Simulation summary

Ba3ZrTi2O9 (space group Amm2), [100] axis strained by -3%, remaining dimensions unchanged / PBE (remark: doubtful) / directional harmonic mean hole mass ⟨1/mh*⟩⁻¹ 1.336 mₑ / total energy per atom referenced to zero strain 11.39 meV atom⁻¹
Ga3B3N5P (space group P3m1) / r2SCAN+rVV10 / ρ 4.830 g/cm3 / mean nearest-neighbour distance 1.708 Å / length of lattice vector a 2.785 Å / cell length c 17.54 Å / Ga-site bond distance averaged over the first neighbor shell 1.867 Å
face-centered cubic palladium / PET-MAD-S 1.6 (machine-learned potential) / Voigt–Reuss–Hill shear modulus 39.28 GPa / Hill-averaged Young's modulus 109.6 GPa / second-order elastic constant C11 199.1 GPa / second-order elastic constant C12 161.8 GPa / second-order elastic constant C44 64.27 GPa; vs measured: shear modulus = 48.3 GPa, Young's modulus = 112 GPa, C11 = 227 GPa (cubic, single crystal, 298 K, adiabatic), C12 = 176 GPa (fcc, 298 K), C44 = 71.37 GPa (single crystal, 293 K, ultrasonic)
CsBiRe2O8 (space group P-3m1), under biaxial strain of -1.5% in the (0001) plane / PET-OMAD-S (machine-learned potential) / atomic volume 22 Å^3/atom
PdIr (space group R-3m), under biaxial strain of -2.4% in the (0001) plane / PBEsol / electronic DOS in a window of about ±0.2 eV centered on the Fermi energy 1.285 states/eV per atom / average vF 4.001 10⁵ m/s / total energy per atom referenced to zero strain 33.56 meV atom⁻¹ / average of the two in-plane principal stresses (tension taken as positive) -16.30 GPa
Hf2CN (space group C2/m) / PBEsol / atomic volume 12 Å^3/atom
SnSiO4 (space group Cmmm), +1% uniaxial strain along [001], other dimensions held / PBEsol / calculated Eg 2.0 eV
PrSbTe (space group P4/nmm) / PBE / formation energy per atom -1.2 eV per atom